At the WC level, CoPt$_{2}$CuAl$_{8}$ in Cmmm, no. 65 shows a mean density of states in a window of roughly ±0.4 eV centred on E$_{F}$ of 0.451 states/eV per atom.

According to PBE, the (100) surface plane of ordered Ge$_{0.25}$Si$_{0.75}$ in C2, no. 5 (10.1 Å film, hydrogen-capped) has a slab thickness between the outermost non-H nuclei of 8.009 Å and a minimum interatomic distance excluding H atoms of 2.313 Å.

According to r2SCAN+D3(BJ), hexagonal ZnIn$_{2}$S$_{4}$ in P6$_{3}$mc, no. 186 has a lattice parameter along the a axis of 3.873 Å, a c lattice constant of 24.44 Å, a theoretical density of 4.426 g/cm³, a mean nearest-neighbour distance of 2.436 Å and a mean interlayer spacing ⟨d⟩ of 12.22 Å. When it is measured, a = 3.85, c = 24.68 Å (polytype IIb, 300 K). When ZnIn2S4 ((III)a layered polytype, R3m) is measured, the density is 4.42 g/cm³.

According to WC, ZrSeTe in P3m1, no. 156 has a mean density of states in a window of roughly ±0.2 eV centred on E$_{F}$ of 0.265 states/eV per atom and an average Fermi velocity of 4.274 10⁵ m/s.